ordered Nb0.8Ta0.2N in No. 38 by PET-MAD-S 1.6 (machine-learned potential) -> heat of formation -1.37 eV per atom
Pt12GaGeSn2 in No. 139 by DFT (PBEsol) (remark: doubtful: it includes the strain energy of another functional's geometry) -> heat of formation -0.34 eV per atom
Pd2Si in No. 189 by AM05 -> heat of formation -0.79 eV per atom [measured: formation enthalpy = -240.2 kJ/mol]
BiSb3SeTe5 in Cm, sheet, 1 layer by PBE+D3(BJ) -> heat of formation -0.09 eV per atom
K2NaScF6 in No. 123 by DFT (PBE) -> heat of formation -3.26 eV per atom
CdZn5TeS2Se3 in No. 8 by PBE+D3 (remark: doubtful: it includes the strain energy of another functional's geometry) -> heat of formation -0.66 eV per atom
Fe3Co in No. 71 by DFT (PBEsol) -> heat of formation -0.02 eV per atom
In3Ga2P3As2 in No. 8 by DFT (r2SCAN) (remark: doubtful: it includes the strain energy of another functional's geometry) -> heat of formation -0.40 eV per atom
WMoSe3Te in Pmn21, sheet, 1 layer by PET-OMAD-S+D3(BJ) (machine-learned potential) -> heat of formation -0.33 eV per atom
Ge2BiSbTe5 in No. 8 by DFT (PBEsol) -> heat of formation -0.08 eV per atom
HfSTe in No. 156 by optB86b-vdW (remark: doubtful: it includes the strain energy of another functional's geometry) -> heat of formation -1.27 eV per atom
ZnPb3 in Pm-3m by MACE-MPA-0 (machine-learned potential) -> heat of formation 0.13 eV per atom